{"compound": "1-methoxy-2-methyl-2-propanol adsorbed on α-cristobalite SiO2(101) with 4.9 single silanols per nm²", "system": "molecularly adsorbed at 0.61 per nm²", "method": "r2SCAN+rVV10", "remark": "this method missed its lab check", "adsorption energy E_ads (negative = exothermic) [eV]": -1.11}